Calculated properties

r²SCAN run on AgNiZn in P-62m finished: computed VBM–CBM gap = 0.0 eV
LDA run on cubic NbMnCoAl in F-43m finished: lowest zone-centre optic mode frequency (negative when imaginary) = 225.4 cm-1
r²SCAN run on monoclinic ordered Si0.5Ge0.125Sn0.375 in P2, -3% (001) biaxial strain finished: mean atomic volume = 25 Å3/atom
GGA-PBE run on layered hexagonal aluminum nitride, ε_[0001] = +1.2%, uniaxial finished: length of lattice vector a = 3.303 Å, lattice constant c = 4.238 Å, volumetric mass density = 3.401 g/cm^3, mean NN distance = 1.907 Å, shortest N–neighbor distance in the first coordination shell = 1.907 Å, longest center-to-vertex distance in the N coordination polyhedron = 2.119 Å [measured: unstrained AlN (P63mc): density = 3.3 g/cm³ (ceramic, 99% purity)]
GGA-PBEsol run on rutile hafnium oxide, -0.8% (001) biaxial strain finished: lowest zone-centre optic mode frequency (negative when imaginary) = 95.60 cm-1, average ε_∞ = 4.736, mean long-wavelength refractive index = 2.176, birefringence (n_e − n_o) = 0.135 [measured: unstrained HfO2 (phase not stated): electronic permittivity = 4 (refractive index squared), refractive index = 1.95 (infrared)]
PET-OMat-S (machine-learned potential) run on In2Ga8As5Sb5 in Cm finished: polycrystalline shear modulus in the Voigt-Reuss-Hill approximation = 28.70 GPa, polycrystalline Young's modulus (Hill) = 71.78 GPa
GGA-PBEsol run on tetragonal MgGa2GeN4 in I-4, (001) plane strained biaxially by +1.5%, remaining dimensions unchanged finished: computed E_g (direct) = 1.744 eV
GFN1-xTB (tight binding) run on titanium dioxide(B) in C2/m, (001) plane strained biaxially by +2.4%, remaining dimensions unchanged (remark: doubtful) finished: electron effective mass m* = 2.80 m_e [measured: unstrained TiO2 (anatase, I41/amd): electron mass = 1 m_e (smallest effective mass, slightly oxygen-deficient)]
SevenNet-l3i5 (machine-learned potential) run on tetragonal KLiTe in P4/nmm, +2% (001) biaxial strain finished: strain energy per atom = 2.331 meV per atom, average in-plane stress (σ_xx + σ_yy)/2 (tensile > 0) = 0.598 GPa
PBE+D3(BJ) run on rhombohedral HfNCl (hafnium nitride chloride) in R-3m, +1.6% (0001) biaxial strain finished: strain energy per atom = 6.587 meV per atom, average in-plane stress (σ_xx + σ_yy)/2 (tensile > 0) = 3.773 GPa
MACE-MPA-0 (machine-learned potential) run on ZrGe3Si2N8 in Pm finished: formation energy per atom = -0.6 eV atom⁻¹
vdW-DF-C09 run on trigonal TaMoN2 in P3m1 finished: mean atomic volume = 12 Å3/atom
r²SCAN run on rhombohedral ScZnAlO4 in R3m, -2.4% (0001) biaxial strain finished: electron effective mass m* = 0.45 m_e
PET-OMat-S (machine-learned potential) run on cubic ErScAuGa in F-43m (remark: without LO-TO splitting) finished: highest phonon wavenumber at q = 0 (without LO–TO splitting) = 162 cm-1
GGA-PBE run on rhombohedral NaCu4Sb2 in R-3m finished: formation energy per atom = -0.1 eV atom⁻¹
GGA-PBEsol run on VSeTe, free-standing 2D crystal, uniaxial strain of +0.75% in the sheet plane, transverse to the shortest primitive vector finished: computed VBM–CBM gap = 0.0 eV
HSE03 run on InI3O9 in P63 finished: computed VBM–CBM gap = 4.3 eV
r²SCAN run on Ca3Sn2O7 in Cmcm finished: formation energy per atom = -2.6 eV atom⁻¹
GGA-PBEsol run on tetragonal BaNi2P2 in I4/mmm finished: density of states within about 0.2 eV of the Fermi energy = 0.733 states/eV per atom
r2SCAN+rVV10 run on trigonal HfSnSSe3 in P3m1 finished: formation energy per atom = -1.0 eV atom⁻¹
r²SCAN run on orthorhombic TiMoRhCo in Pmmm, under an applied pressure of 7.5 GPa finished: computed VBM–CBM gap = 0.0 eV
r²SCAN run on Na4RuPtSb4 in C2/m, +2.25% uniaxial strain along [010] finished: mean atomic volume = 26 Å3/atom
GGA-PBEsol run on monoclinic ordered W0.5Mo0.5O3 in P21 finished: lowest zone-centre optic mode frequency (negative when imaginary) = 48.89 cm-1
LDA run on In2PSb in P3m1, -0.5% biaxial strain in the (0001) plane finished: out-of-plane strain normal to (0001) = 0.281 %